Relaxed structures from a DFT study of P substituting for Ti at the coincidence interface of C54 TiSi2(001) with Ta-terminated WC-type TaN(0001)

They can include metastable forms and reference structures, such as a clean host or a free molecule. Learned potentials proposed many of the starting structures, and made any amorphous part.

A periodic cell (N57PSi84Ta76Ti41), relaxed in r2SCAN with the first 59 atoms held:
259
Lattice="11.873 4.1324 0 2.3153 12.3972 0 0.4343 0.3208 24.1686" pbc="T T T"
Si 9.677 5.184 0.043
Si 1.862 6.778 0.019
Si 11.534 9.243 0.044
Si 6.886 9.517 0.03
Si 9.254 13.651 0
Si 4.654 2.365 0.056
Si 4.646 5.151 0.074
Si 6.914 6.719 0.055
Si 11.966 6.687 0.053
Ti 7.105 4.066 0.214
Ti 4.449 7.797 0.209
Si 2.211 9.549 0.192
Ti 6.93 12.13 0.25
Si 11.642 14.684 0.176
Ti 2.358 3.856 0.275
Ti 9.185 8.05 0.252
Ti 11.47 12.011 0.262
Ti 2.332 12.211 0.251
Si 2.337 1.17 0.476
Si 9.191 10.695 0.472
N 4.454 2.196 20.539
N 1.575 2.393 20.547
N 8.96 4.377 20.502
N 6.085 4.59 20.497
N 3.201 4.788 20.518
N 10.556 6.762 20.51
N 7.686 6.989 20.485
N 4.837 7.207 20.481
N 1.982 7.398 20.511
N 12.201 9.172 20.499
N 9.325 9.377 20.541
N 6.466 9.595 20.469
N 3.54 9.807 20.475
N 8.063 11.978 20.526
N 5.159 12.203 20.525
N 12.563 14.166 20.527
N 9.671 14.342 20.477
N 14.159 16.542 20.509
N 10.945 11.767 20.552
Ta 7.452 3.585 21.884
Ta 4.952 8.907 21.865
Ta 6.556 11.261 21.943
Ta 8.157 13.649 21.947
Ta 4.6 3.892 22.011
Ta 1.677 4.059 21.974
Ta 11.893 5.793 21.985
Ta 8.993 6.063 21.969
Ta 6.201 6.26 21.992
Ta 3.402 6.442 21.974
Ta 10.73 8.451 21.969
Ta 7.803 8.623 21.984
Ta 2.095 9.028 22.011
Ta 12.369 10.837 21.98
Ta 3.634 11.432 21.972
Ta 11.091 13.462 21.982
Ta 12.641 15.888 22.016
Ta 2.965 1.464 22.104
Ta 9.436 11.041 22.095
Si 5.025 10.939 24.163
Ti 3.369 5.926 2.22
Ti 8.192 5.937 2.207
Si 8.261 3.192 2.299
Si 5.76 4.529 2.289
Si 10.553 4.516 2.309
Si 0.984 4.56 2.297
Si 5.804 7.332 2.284
Si 10.577 7.31 2.262
Si 3.301 8.665 2.301
Ti 5.734 10.056 2.287
Si 12.868 11.483 2.32
Ti 8.142 14.207 2.309
Ti 1.036 1.833 2.396
Si 3.496 3.163 2.385
Si 8.064 8.703 2.367
Ti 10.521 10.036 2.39
Si 3.435 11.46 2.373
Si 8.107 11.478 2.422
Si 5.771 12.795 2.427
Si 10.446 12.803 2.404
Ti 12.876 14.198 2.366
Si 8.152 4.557 4.425
Ti 5.8 5.926 4.439
Ti 10.568 5.937 4.434
Si 3.458 7.3 4.427
Si 8.222 7.307 4.429
Si 5.745 8.645 4.437
Si 1.043 0.408 4.476
Ti 3.443 1.808 4.523
Si 1.101 3.231 4.504
Si 5.861 3.217 4.472
Si 3.391 4.553 4.465
Si 10.509 8.636 4.487
Ti 3.4 10.04 4.46
Ti 8.15 10.053 4.499
Ti 12.921 10.063 4.465
Si 5.798 11.415 4.479
Si 10.547 11.45 4.486
Si 8.11 12.841 4.501
Si 12.876 12.81 4.479
Ti 10.517 14.227 4.476
Si 12.918 15.589 4.466
Si 2.201 2.506 6.647
Si 6.976 2.496 6.616
Ti 4.637 3.871 6.638
Ti 9.39 3.867 6.585
Si 2.29 5.25 6.638
Si 7.052 5.24 6.597
Si 11.783 5.288 6.569
Si 4.575 6.582 6.602
Si 9.322 6.562 6.586
Ti 2.233 7.967 6.585
Ti 6.989 7.957 6.577
Ti 11.723 7.997 6.643
Si 4.633 9.335 6.551
Si 9.386 9.377 6.597
Si 2.191 10.746 6.565
Si 11.705 10.741 6.58
Si 6.955 10.77 6.596
Ti 4.599 12.145 6.567
Ti 9.347 12.154 6.593
Si 7.007 13.537 6.635
Si 11.745 13.52 6.58
Si 4.645 10.705 8.604
Si 2.362 1.106 8.698
Ti 9.38 7.998 8.719
Si 2.278 9.396 8.666
Si 6.952 9.371 8.652
Si 11.745 9.425 8.743
Si 9.313 10.745 8.66
Ti 11.734 12.132 8.691
Si 9.42 13.535 8.73
Ti 14.066 16.296 8.672
Si 4.616 2.45 8.798
Ti 7.036 3.846 8.821
Si 4.744 5.307 8.777
Si 9.379 5.271 8.758
Si 7.037 6.503 8.758
Si 2.173 6.632 8.779
Si 11.711 6.587 8.781
Ti 4.624 7.981 8.775
Ti 6.996 12.138 8.776
Si 11.726 14.881 8.751
Ti 2.267 3.88 8.853
Si 3.567 11.454 10.55
Si 8.141 9.107 10.655
Ti 1.245 1.812 10.806
Ti 3.345 5.747 10.849
Ti 10.433 10.038 10.809
Ti 5.784 10.076 10.825
Si 10.505 12.71 10.826
Ti 13.075 14.281 10.806
Si 12.924 11.626 10.895
Ti 8.37 14.436 10.861
Si 3.54 3.1 11.006
Si 5.718 4.586 11.022
Si 10.638 7.234 10.96
Si 3.386 8.795 11.044
Si 12.656 8.848 11.043
Si 5.813 12.699 11.046
Si 11.062 4.463 11.083
Si 5.393 7.478 11.099
Si 8.109 11.674 11.105
Si 10.869 15.403 11.086
P 7.817 6.866 11.266
Ta 3.631 11.481 13.121
Ta 2.97 1.513 13.243
Ta 11.905 5.821 13.246
Ta 9.054 6.041 13.206
Ta 6.165 6.265 13.234
Ta 7.795 8.679 13.196
Ta 12.362 10.75 13.238
Ta 11.019 13.47 13.22
Ta 7.379 3.654 13.28
Ta 4.587 3.872 13.271
Ta 1.779 4.044 13.287
Ta 10.736 8.456 13.261
Ta 4.917 8.906 13.314
Ta 2.005 9.032 13.275
Ta 9.473 11.064 13.266
Ta 6.523 11.273 13.311
Ta 12.565 15.794 13.258
Ta 3.327 6.514 13.372
Ta 8.129 13.586 13.351
N 1.567 2.395 14.731
N 8.924 4.373 14.724
N 10.549 6.771 14.719
N 7.698 6.992 14.688
N 12.222 9.131 14.737
N 9.318 9.377 14.703
N 6.432 9.6 14.736
N 3.525 9.825 14.717
N 10.94 11.768 14.716
N 5.138 12.21 14.706
N 12.53 14.148 14.728
N 9.649 14.382 14.726
N 14.131 16.542 14.685
N 4.457 2.201 14.752
N 6.06 4.598 14.751
N 3.212 4.816 14.767
N 4.838 7.207 14.762
N 1.917 7.411 14.771
N 8.05 11.958 14.77
Ta 3.652 11.48 16.142
Ta 2.954 1.467 16.175
Ta 7.456 3.646 16.169
Ta 4.575 3.86 16.188
Ta 1.699 4.07 16.183
Ta 11.945 5.815 16.159
Ta 9.072 6.041 16.151
Ta 6.201 6.262 16.167
Ta 3.318 6.474 16.194
Ta 10.692 8.426 16.165
Ta 7.819 8.652 16.153
Ta 4.932 8.874 16.172
Ta 2.044 9.086 16.174
Ta 12.308 10.819 16.177
Ta 9.432 11.035 16.176
Ta 6.543 11.26 16.177
Ta 11.04 13.427 16.166
Ta 8.158 13.646 16.188
Ta 12.646 15.826 16.159
N 4.456 2.19 17.635
N 1.578 2.405 17.63
N 8.96 4.372 17.611
N 6.079 4.588 17.62
N 3.198 4.799 17.635
N 10.572 6.761 17.614
N 7.7 6.985 17.609
N 4.822 7.2 17.619
N 1.935 7.415 17.629
N 12.193 9.152 17.625
N 9.318 9.374 17.62
N 6.439 9.594 17.613
N 3.545 9.817 17.608
N 10.931 11.762 17.626
N 8.052 11.978 17.629
N 5.156 12.204 17.62
N 12.541 14.157 17.619
N 9.663 14.369 17.622
N 14.151 16.549 17.611
Ta 4.938 8.87 19.049
Ta 2.96 1.467 19.098
Ta 7.464 3.64 19.057
Ta 4.58 3.856 19.084
Ta 1.699 4.074 19.084
Ta 11.951 5.818 19.075
Ta 9.078 6.038 19.063
Ta 6.199 6.254 19.061
Ta 3.324 6.466 19.076
Ta 10.695 8.432 19.074
Ta 7.823 8.655 19.061
Ta 2.055 9.084 19.073
Ta 12.317 10.821 19.08
Ta 9.44 11.039 19.096
Ta 6.552 11.262 19.069
Ta 3.664 11.479 19.062
Ta 11.051 13.425 19.075
Ta 8.164 13.643 19.076
Ta 12.658 15.822 19.071

A periodic cell (N57PSi84Ta76Ti41), relaxed in r2SCAN with the first 59 atoms held:
259
Lattice="11.873 4.1324 0 2.3153 12.3972 0 0.4343 0.3208 24.1686" pbc="T T T"
Si 9.677 5.184 0.043
Si 1.862 6.778 0.019
Si 11.534 9.243 0.044
Si 6.886 9.517 0.03
Si 9.254 13.651 0
Si 4.654 2.365 0.056
Si 4.646 5.151 0.074
Si 6.914 6.719 0.055
Si 11.966 6.687 0.053
Ti 7.105 4.066 0.214
Ti 4.449 7.797 0.209
Si 2.211 9.549 0.192
Ti 6.93 12.13 0.25
Si 11.642 14.684 0.176
Ti 2.358 3.856 0.275
Ti 9.185 8.05 0.252
Ti 11.47 12.011 0.262
Ti 2.332 12.211 0.251
Si 2.337 1.17 0.476
Si 9.191 10.695 0.472
N 4.454 2.196 20.539
N 1.575 2.393 20.547
N 8.96 4.377 20.502
N 6.085 4.59 20.497
N 3.201 4.788 20.518
N 10.556 6.762 20.51
N 7.686 6.989 20.485
N 4.837 7.207 20.481
N 1.982 7.398 20.511
N 12.201 9.172 20.499
N 9.325 9.377 20.541
N 6.466 9.595 20.469
N 3.54 9.807 20.475
N 8.063 11.978 20.526
N 5.159 12.203 20.525
N 12.563 14.166 20.527
N 9.671 14.342 20.477
N 14.159 16.542 20.509
N 10.945 11.767 20.552
Ta 7.452 3.585 21.884
Ta 4.952 8.907 21.865
Ta 6.556 11.261 21.943
Ta 8.157 13.649 21.947
Ta 4.6 3.892 22.011
Ta 1.677 4.059 21.974
Ta 11.893 5.793 21.985
Ta 8.993 6.063 21.969
Ta 6.201 6.26 21.992
Ta 3.402 6.442 21.974
Ta 10.73 8.451 21.969
Ta 7.803 8.623 21.984
Ta 2.095 9.028 22.011
Ta 12.369 10.837 21.98
Ta 3.634 11.432 21.972
Ta 11.091 13.462 21.982
Ta 12.641 15.888 22.016
Ta 2.965 1.464 22.104
Ta 9.436 11.041 22.095
Si 5.025 10.939 24.163
Ti 3.301 5.881 2.2
Ti 8.125 5.875 2.211
Si 8.185 3.13 2.312
Si 10.473 4.448 2.309
Si 0.914 4.494 2.279
Si 5.69 4.468 2.272
Si 10.506 7.242 2.284
Si 5.737 7.277 2.295
Si 3.23 8.618 2.297
Ti 5.656 9.998 2.291
Si 12.8 11.421 2.321
Ti 8.065 14.137 2.306
Ti 0.964 1.755 2.4
Si 3.421 3.089 2.374
Si 7.993 8.643 2.355
Ti 10.453 9.971 2.398
Si 3.355 11.396 2.416
Si 8.037 11.401 2.426
Si 5.694 12.715 2.425
Si 10.37 12.741 2.394
Ti 12.799 14.138 2.376
Si 3.211 4.494 4.399
Si 7.99 4.479 4.431
Ti 5.63 5.85 4.436
Si 3.279 7.229 4.419
Si 8.049 7.227 4.419
Si 5.546 8.584 4.436
Ti 3.277 1.734 4.504
Si 0.932 3.143 4.506
Si 5.708 3.132 4.453
Ti 10.411 5.84 4.452
Si 10.339 8.557 4.482
Ti 3.213 9.967 4.501
Ti 7.969 9.981 4.508
Ti 12.73 9.988 4.454
Si 5.606 11.353 4.502
Si 10.364 11.376 4.504
Si 3.187 12.718 4.517
Si 12.688 12.734 4.466
Si 7.95 12.754 4.498
Ti 10.34 14.154 4.487
Si 12.753 15.515 4.511
Ti 4.4 3.777 6.524
Si 9.125 6.468 6.55
Ti 6.773 7.887 6.541
Si 1.973 2.33 6.64
Ti 9.158 3.754 6.626
Si 2.053 5.079 6.559
Si 6.831 5.14 6.597
Si 4.358 6.489 6.575
Ti 11.519 7.842 6.629
Ti 2.014 7.855 6.557
Si 4.414 9.264 6.612
Si 9.183 9.273 6.597
Si 11.497 10.608 6.591
Si 6.728 10.67 6.603
Ti 9.13 12.052 6.638
Si 6.775 13.383 6.603
Si 11.532 13.399 6.574
Si 9.054 14.783 6.645
Si 11.59 5.139 6.681
Ti 4.378 12.031 6.65
Si 13.835 14.767 6.657
Si 4.288 2.374 8.539
Si 2.042 6.404 8.627
Si 6.662 9.294 8.633
Si 4.445 5.142 8.71
Si 6.655 6.516 8.66
Ti 9.159 7.839 8.669
Si 1.977 9.171 8.695
Si 11.483 9.229 8.738
Si 8.999 10.621 8.736
Ti 11.406 11.993 8.689
Si 11.391 14.702 8.707
Ti 1.993 3.717 8.8
Si 9.175 5.168 8.76
Si 11.493 6.449 8.838
Ti 4.337 7.864 8.767
Si 4.273 10.602 8.753
Ti 6.638 12.027 8.82
Si 1.917 1.05 8.9
Ti 6.766 3.762 8.855
Si 8.982 13.447 8.852
Ti 13.749 16.09 8.916
Si 7.842 8.612 10.557
Si 12.647 11.015 10.568
Ti 5.033 1.982 10.799
Ti 3.058 5.396 10.836
Ti 7.802 5.995 10.801
Ti 10.151 9.811 10.811
Ti 12.505 13.786 10.801
Si 9.341 3.935 10.93
Ti 5.585 9.969 10.852
Si 3.055 10.554 10.895
Si 5.659 4.574 11.028
Si 5.381 12.545 11.049
Si 10.01 7.245 11.07
Si 5.604 7.391 11.05
Si 3.19 8.049 11.112
Si 12.394 8.512 11.059
Si 7.932 11.455 11.056
Si 9.856 14.516 11.098
Si 2.423 2.789 11.158
Si 10.602 12.178 11.172
P 11.848 4.459 11.288
Ta 7.862 8.649 13.123
Ta 7.508 3.676 13.225
Ta 12.056 5.885 13.225
Ta 9.164 6.025 13.232
Ta 2.123 9.156 13.247
Ta 12.364 10.864 13.153
Ta 3.772 11.539 13.195
Ta 3.057 1.509 13.299
Ta 4.575 3.866 13.255
Ta 1.774 4.134 13.345
Ta 6.228 6.215 13.258
Ta 3.358 6.521 13.32
Ta 10.775 8.465 13.262
Ta 4.991 8.845 13.295
Ta 9.479 11.064 13.275
Ta 6.592 11.281 13.302
Ta 11.124 13.492 13.318
Ta 8.25 13.664 13.275
Ta 12.748 15.833 13.279
N 4.531 2.203 14.745
N 9.011 4.375 14.716
N 6.113 4.581 14.722
N 10.636 6.783 14.715
N 7.751 6.986 14.669
N 4.879 7.203 14.75
N 1.973 7.451 14.724
N 12.242 9.199 14.735
N 9.355 9.384 14.695
N 6.488 9.599 14.699
N 3.606 9.849 14.717
N 10.984 11.788 14.719
N 5.224 12.223 14.743
N 9.71 14.406 14.742
N 14.224 16.597 14.706
N 1.649 2.438 14.754
N 3.25 4.838 14.768
N 8.094 11.99 14.751
N 12.603 14.181 14.751
Ta 9.119 6.051 16.148
Ta 7.857 8.654 16.134
Ta 3.008 1.484 16.191
Ta 7.503 3.656 16.159
Ta 4.621 3.872 16.179
Ta 1.739 4.098 16.194
Ta 12.001 5.842 16.167
Ta 6.242 6.263 16.158
Ta 3.357 6.491 16.181
Ta 10.731 8.446 16.163
Ta 4.978 8.881 16.16
Ta 2.096 9.104 16.166
Ta 12.348 10.845 16.162
Ta 9.469 11.049 16.173
Ta 6.593 11.266 16.174
Ta 3.709 11.498 16.16
Ta 11.085 13.448 16.183
Ta 8.204 13.659 16.179
Ta 12.702 15.846 16.168
N 4.492 2.201 17.636
N 1.611 2.42 17.637
N 8.992 4.38 17.609
N 6.11 4.593 17.615
N 3.23 4.813 17.632
N 10.604 6.774 17.613
N 7.73 6.991 17.603
N 4.851 7.206 17.61
N 1.964 7.428 17.619
N 12.219 9.171 17.623
N 9.342 9.383 17.613
N 6.47 9.597 17.606
N 3.581 9.824 17.609
N 10.959 11.771 17.625
N 8.082 11.987 17.626
N 5.194 12.213 17.628
N 12.577 14.17 17.624
N 9.692 14.381 17.62
N 14.188 16.564 17.618
Ta 4.956 8.872 19.045
Ta 2.977 1.473 19.102
Ta 7.48 3.646 19.055
Ta 4.596 3.861 19.081
Ta 1.715 4.082 19.085
Ta 11.968 5.826 19.078
Ta 9.094 6.043 19.061
Ta 6.215 6.258 19.056
Ta 3.339 6.472 19.072
Ta 10.71 8.439 19.072
Ta 7.838 8.658 19.057
Ta 2.072 9.088 19.071
Ta 12.333 10.828 19.077
Ta 9.455 11.043 19.095
Ta 6.57 11.264 19.068
Ta 3.682 11.483 19.067
Ta 11.067 13.431 19.077
Ta 8.181 13.648 19.075
Ta 12.675 15.828 19.074

A periodic cell (N57PSi84Ta76Ti41), relaxed in r2SCAN with the first 59 atoms held:
259
Lattice="11.873 4.1324 0 2.3153 12.3972 0 0.4343 0.3208 24.1686" pbc="T T T"
Si 9.677 5.184 0.043
Si 1.862 6.778 0.019
Si 11.534 9.243 0.044
Si 6.886 9.517 0.03
Si 9.254 13.651 0
Si 4.654 2.365 0.056
Si 4.646 5.151 0.074
Si 6.914 6.719 0.055
Si 11.966 6.687 0.053
Ti 7.105 4.066 0.214
Ti 4.449 7.797 0.209
Si 2.211 9.549 0.192
Ti 6.93 12.13 0.25
Si 11.642 14.684 0.176
Ti 2.358 3.856 0.275
Ti 9.185 8.05 0.252
Ti 11.47 12.011 0.262
Ti 2.332 12.211 0.251
Si 2.337 1.17 0.476
Si 9.191 10.695 0.472
N 4.454 2.196 20.539
N 1.575 2.393 20.547
N 8.96 4.377 20.502
N 6.085 4.59 20.497
N 3.201 4.788 20.518
N 10.556 6.762 20.51
N 7.686 6.989 20.485
N 4.837 7.207 20.481
N 1.982 7.398 20.511
N 12.201 9.172 20.499
N 9.325 9.377 20.541
N 6.466 9.595 20.469
N 3.54 9.807 20.475
N 8.063 11.978 20.526
N 5.159 12.203 20.525
N 12.563 14.166 20.527
N 9.671 14.342 20.477
N 14.159 16.542 20.509
N 10.945 11.767 20.552
Ta 7.452 3.585 21.884
Ta 4.952 8.907 21.865
Ta 6.556 11.261 21.943
Ta 8.157 13.649 21.947
Ta 4.6 3.892 22.011
Ta 1.677 4.059 21.974
Ta 11.893 5.793 21.985
Ta 8.993 6.063 21.969
Ta 6.201 6.26 21.992
Ta 3.402 6.442 21.974
Ta 10.73 8.451 21.969
Ta 7.803 8.623 21.984
Ta 2.095 9.028 22.011
Ta 12.369 10.837 21.98
Ta 3.634 11.432 21.972
Ta 11.091 13.462 21.982
Ta 12.641 15.888 22.016
Ta 2.965 1.464 22.104
Ta 9.436 11.041 22.095
Si 5.025 10.939 24.163
Ti 3.379 5.965 2.216
Ti 8.204 5.979 2.218
Si 8.278 3.234 2.299
Si 0.992 4.594 2.29
Si 5.777 4.575 2.287
Si 10.566 4.56 2.319
Si 10.589 7.346 2.273
Si 5.818 7.379 2.288
Si 3.318 8.704 2.3
Ti 5.747 10.099 2.286
Si 12.881 11.525 2.317
Ti 8.157 14.246 2.303
Ti 1.05 1.87 2.396
Si 3.507 3.2 2.377
Si 8.078 8.746 2.369
Ti 10.534 10.076 2.392
Si 3.447 11.501 2.378
Si 8.122 11.519 2.418
Si 5.786 12.831 2.429
Si 10.455 12.849 2.398
Ti 12.892 14.24 2.37
Si 3.396 4.607 4.444
Si 8.155 4.615 4.439
Ti 5.806 5.979 4.442
Si 3.462 7.352 4.427
Si 5.74 8.7 4.441
Si 1.05 0.453 4.486
Ti 3.451 1.861 4.514
Si 1.098 3.274 4.501
Si 5.867 3.265 4.451
Ti 10.565 5.988 4.455
Si 8.216 7.367 4.454
Si 10.502 8.688 4.501
Ti 3.4 10.089 4.462
Ti 8.16 10.106 4.495
Ti 12.913 10.108 4.453
Si 5.816 11.468 4.492
Si 10.557 11.51 4.482
Si 8.123 12.89 4.496
Si 12.879 12.851 4.477
Ti 10.53 14.281 4.478
Si 12.927 15.64 4.483
Si 2.224 2.57 6.637
Si 7.002 2.621 6.595
Ti 4.643 3.945 6.598
Ti 9.409 3.968 6.609
Si 2.287 5.308 6.608
Si 7.05 5.349 6.613
Si 11.813 5.367 6.575
Si 4.581 6.649 6.585
Si 9.332 6.675 6.62
Ti 2.256 8.048 6.593
Ti 6.983 8.101 6.603
Ti 11.744 8.084 6.643
Si 4.654 9.459 6.568
Si 9.406 9.473 6.636
Si 2.223 10.819 6.591
Si 6.956 10.808 6.609
Si 11.701 10.806 6.568
Ti 4.616 12.208 6.592
Ti 9.354 12.218 6.597
Si 7.015 13.615 6.606
Si 11.77 13.611 6.573
Si 9.396 13.658 8.647
Si 2.408 1.155 8.721
Si 2.191 6.674 8.73
Si 6.901 6.742 8.713
Ti 4.584 8.029 8.724
Si 2.374 9.474 8.697
Si 4.802 10.758 8.704
Si 9.252 10.825 8.74
Ti 11.803 12.225 8.654
Ti 7.065 12.272 8.726
Si 11.781 14.969 8.739
Ti 14.12 16.384 8.682
Si 4.665 2.545 8.767
Ti 2.261 3.924 8.826
Ti 7.058 3.982 8.828
Si 4.65 5.341 8.763
Si 9.438 5.324 8.818
Si 11.722 6.713 8.786
Ti 9.328 8.073 8.775
Si 11.739 9.51 8.76
Si 6.993 9.573 8.882
Si 3.616 11.546 10.585
Si 10.679 13.143 10.601
Ti 1.234 1.886 10.801
Ti 3.149 5.601 10.829
Ti 8.012 6.165 10.82
Ti 10.641 10.466 10.818
Ti 13.118 14.375 10.795
Ti 8.453 14.558 10.845
Si 3.603 3.001 10.988
Si 8.612 3.322 11.026
Si 5.733 4.714 11.016
Si 10.561 6.934 11.03
Si 5.426 7.271 11.036
Si 3.323 8.449 10.999
Si 12.866 11.807 10.993
Si 5.874 12.726 10.966
Si 11.066 4.51 11.102
Si 8.822 8.684 11.097
Si 12.48 8.715 11.062
Si 8.357 11.966 11.061
P 6.565 9.638 11.405
Ta 2.979 1.471 13.239
Ta 10.706 8.404 13.248
Ta 4.94 8.87 13.239
Ta 2.033 9.037 13.244
Ta 12.33 10.715 13.238
Ta 3.613 11.485 13.152
Ta 11.014 13.39 13.158
Ta 7.388 3.64 13.265
Ta 4.591 3.853 13.253
Ta 1.778 4.041 13.285
Ta 11.945 5.817 13.29
Ta 9.115 6.018 13.283
Ta 6.193 6.213 13.268
Ta 3.348 6.504 13.312
Ta 7.774 8.556 13.339
Ta 9.397 10.966 13.276
Ta 6.525 11.246 13.26
Ta 8.141 13.568 13.323
Ta 12.585 15.768 13.267
N 4.46 2.184 14.738
N 1.586 2.385 14.739
N 8.94 4.347 14.733
N 3.215 4.808 14.746
N 1.919 7.392 14.73
N 12.217 9.107 14.734
N 9.311 9.332 14.743
N 6.419 9.582 14.738
N 3.533 9.802 14.698
N 10.92 11.729 14.686
N 5.145 12.195 14.706
N 12.523 14.118 14.697
N 9.653 14.345 14.705
N 14.143 16.524 14.699
N 6.071 4.574 14.753
N 10.58 6.755 14.761
N 7.701 6.925 14.758
N 4.837 7.199 14.751
N 8.041 11.94 14.757
Ta 3.657 11.461 16.142
Ta 11.038 13.404 16.146
Ta 2.963 1.454 16.174
Ta 7.46 3.619 16.165
Ta 4.578 3.846 16.18
Ta 1.706 4.06 16.179
Ta 11.958 5.801 16.177
Ta 9.079 6.015 16.18
Ta 6.197 6.24 16.18
Ta 3.318 6.462 16.176
Ta 10.698 8.409 16.178
Ta 7.815 8.629 16.188
Ta 4.926 8.859 16.158
Ta 2.043 9.065 16.155
Ta 12.307 10.802 16.163
Ta 9.429 11.017 16.175
Ta 6.54 11.247 16.169
Ta 8.16 13.629 16.179
Ta 12.65 15.801 16.161
N 4.46 2.18 17.631
N 1.585 2.396 17.633
N 8.962 4.351 17.616
N 6.08 4.571 17.621
N 3.201 4.791 17.628
N 10.579 6.75 17.628
N 7.699 6.967 17.627
N 4.817 7.19 17.614
N 1.935 7.404 17.617
N 12.197 9.143 17.625
N 9.32 9.364 17.63
N 6.432 9.585 17.613
N 3.545 9.802 17.603
N 10.93 11.75 17.619
N 8.051 11.966 17.625
N 5.16 12.193 17.618
N 12.541 14.141 17.611
N 9.666 14.353 17.614
N 14.155 16.533 17.614
Ta 4.936 8.863 19.046
Ta 2.962 1.461 19.098
Ta 7.464 3.631 19.057
Ta 4.58 3.849 19.081
Ta 1.702 4.069 19.083
Ta 11.955 5.812 19.08
Ta 9.08 6.03 19.072
Ta 6.197 6.247 19.065
Ta 3.323 6.46 19.071
Ta 10.698 8.427 19.079
Ta 7.822 8.649 19.069
Ta 2.055 9.076 19.067
Ta 12.318 10.816 19.075
Ta 9.44 11.034 19.096
Ta 6.552 11.256 19.067
Ta 3.665 11.471 19.062
Ta 11.051 13.417 19.069
Ta 8.165 13.637 19.073
Ta 12.66 15.813 19.072
